orthorhombic CrSbSe3 (chromium antimony triselenide) in Pnma, #62, nickel at the chromium position, site fraction 1/8 by DFT (r2SCAN) => substitution energy 1.76 eV
orthorhombic Cu1 Mg1 O4 V1 in Cmcm, #63, sulfur at the oxygen position (4-fold site), site fraction 1/16 by r2SCAN+rVV10 => substitution energy 3.06 eV
cubic C1 Rh3 Sc1 in Pm-3m, #221, magnesium at the scandium position, site fraction 1/8 by DFT (r2SCAN) => substitution energy 1.23 eV
Pd3In in Pm-3m, Fe substituting for In, 1 in 8 by DFT (PBEsol) => substitution energy 1.54 eV
triclinic As1 Ga6 In2 Sb7 in P1, #1, magnesium at the indium position (site 2 of 2), site fraction 1/6 by DFT (PBEsol) => substitution energy -0.12 eV
2H beta-gallium(II) selenide, cobalt at the selenium position, site fraction 1/16 by optPBE-vdW (remark: doubtful: it includes the strain energy of another functional's geometry) => substitution energy 3.81 eV
KTlTe2 in I4/mcm, In substituting for Tl, 1 in 8 by DFT (LDA) (remark: doubtful: it includes the strain energy of another functional's geometry) => substitution energy -0.71 eV
monoclinic Al3 As1 P2 in P2_1, #4, silicon at the phosphorus position (site 2 of 2), site fraction 1/16 by DFT (r2SCAN) => substitution energy 2.90 eV
Pt2Zn3Sn2 in P63/mmc, Ag substituting for Zn (9-fold site), 1 in 18 by PET-OMat-S (machine-learned potential) => substitution energy 0.69 eV
tetragonal Mo1 Ni9 Ti2 in P4/mmm, #123, iron at the nickel position (site 3 of 4), site fraction 1/36 by r2SCAN+rVV10 => substitution energy 0.25 eV
monoclinic Ca5 O6 Zn1 in C2/m, #12, sodium at the calcium position (site 3 of 3), site fraction 1/20 by DFT (r2SCAN) => substitution energy 4.82 eV
tetragonal Ru1 Ti1 V1 in I4mm, #107, tungsten at the titanium position, site fraction 1/9 by DFT (r2SCAN) => substitution energy 0.82 eV
rhombohedral Mo2 Nb2 O11 in R-3m, #166, tungsten at the molybdenum position, site fraction 1/4 by HSE06+D3(BJ) (remark: doubtful: it includes the strain energy of another functional's geometry) => substitution energy -0.60 eV
hexagonal gallium(II) telluride, iridium at the tellurium position, site fraction 1/16 by DFT (LDA) (remark: doubtful: it includes the strain energy of another functional's geometry) => substitution energy 2.86 eV
trigonal Se4 Ta2 Te2 W1 in P3m1, #156, sulfur at the tellurium position (site 1 of 2), site fraction 1/8 by PET-OMAD-S (machine-learned potential) (remark: doubtful: it includes the strain energy of another functional's geometry) => substitution energy -0.95 eV
Cs2Mn3Te4 in Ibam, Bi substituting for Te, 1 in 16 by PET-OMat-S (machine-learned potential) (remark: not the ground state) => substitution energy 1.71 eV